Task: estimate the r2SCAN+rVV10 result for the etch step (*N)SiF3 + CHF3(g) → *N(CHF2) + SiF4(g) (CHF3 breaking the last Si-N back bond; once the site has reacted with 2 HF) on amorphous Si$_{3}$N$_{4}$ surface with 4.3 F/nm² and 4.3 NH/nm² (Si center with bond distances of 1.57, 1.58 and 1.58 Å to F and 1.67 Å to N before reaction, 1.67 Å bond cleaved, 1.16 nm² simulation cell) (remark: one patch of a glass that a learned potential made; one site of one small amorphous model; the surface is metastable, as it has a lower form; so low a frequency is only rough).
Answer: lower bound on the wavenumber of the unstable (imaginary) mode at the TS 53 cm^-1

Q: What does r2SCAN+rVV10 give for the etch step (*GeH)(*Si)2Si(OH) + HF(g) + HF(g) → (*GeH)(*Si)2SiF + HF(g) + H2O(g) (HF replacing OH, with a second HF as the proton's relay) on Si$_{0.5}$Ge$_{0.5}$(100) fully covered by OH–Si–Ge–H dimers, with the adsorbates on alternating sides of the row (Si site with initial bond lengths Si–O 1.66 Å, Si–Si 2.35 and 2.36 Å, Si–Ge 2.47 Å, cleavage of the 1.66 Å bond, 1.22 nm² surface cell) (remark: one random arrangement of the alloy)?
A: The lower bound on the wavenumber of the unstable (imaginary) mode at the TS is 224 cm^-1.

Q: What does r2SCAN+rVV10 give for the reaction O-H* + SiH2Cl2 → O-SiH2Cl* + HCl (first ligand exchange) on hydroxylated bixbyite In2O3(111), with 3.4 bridging OH per nm² (1.78 nm² cell) (remark: the saddle covers only part of the step; so low a frequency is only rough)?
A: The lower bound on the magnitude of the unstable-mode frequency at the transition state is 116 cm^-1.

Q: What does r2SCAN+rVV10 give for the etch step ClF3(g) → ClF2 (near the surface, with no covalent bond to it) + F (on 1 Se), where the ClF2 is held as an anion (ClF3 breaking its Cl-F bond) on monolayer MoSe2 (1.51 nm² cell) (remark: so low a frequency is only rough)?
A: The lower bound on the wavenumber of the unstable (imaginary) mode at the TS is 119 cm^-1.